| compound | case | theory | remark | shortest bond length S-O [Å] | longest bond length S-O [Å] | bond length S-Ni (to the surface) [Å] | height above the adsorbate-free surface's top heavy atom [Å] |
|---|---|---|---|---|---|---|---|
| bare Pnma-NiSi(010) (shortest cell edge along b) | S atom (bonded to 2 O, and to Ni of the surface) of intact adsorbed SO2, areal coverage of 0.89 per square nanometer | r2SCAN+rVV10 | the thin slab distorts; the surface is metastable, as it has a lower form | 1.62 | 1.63 | 2.30 | 1.8 |